Calculated properties

Q: What does r2SCAN give for WCeNa2N4 (Pmn21)?
A: The nearest neighbours (W–N) is 1.83 Å, the nearest neighbours (Ce–N) is 2.17 Å and the nearest neighbours (Na–N) is 2.32 Å.